According to DFT-r2SCAN, monoclinic ZnSr₂SbO₆ (P2₁/c, monoclinic) has a mean Bader charge (Sr) of 1.64 e, a mean Bader charge (Zn) of 1.48 e, a mean Bader charge (Sb) of 3.03 e and a mean Bader charge (O) of -1.30 e.